Simulation summary

Bi$_{17}$W$_{3}$O$_{33}$ (space group P1, no. 1) | HSE06 | calculated electronic band gap: 1.2 eV
Ca$_{2}$Pd$_{4}$P$_{3}$ (space group I-4m2, no. 119) | r2SCAN | imaginary part of the interband dielectric function at 3 eV: 9.9 | imaginary part of the interband dielectric function at 5 eV: 5.0
Mn(SO$_{4}$)(OH)·2H$_{2}$O (space group P2$_{1}$/c, no. 14) | r²SCAN+U+rVV10 | formation energy: -1.4 eV per atom
Li$_{4}$MnCr$_{3}$O$_{8}$ (space group C2/m, no. 12) | r²SCAN+U | number of 3d electrons per manganese atom in filled states: 5.0 | occupied Mn 3d band centre relative to the VBM: -4.06 eV | number of 3d electrons per chromium atom in filled states: 4.1 | occupied Cr 3d band centre relative to the VBM: -2.71 eV | number of 2p electrons per oxygen atom in filled states: 5.1 | occupied O 2p band centre relative to the VBM: -3.95 eV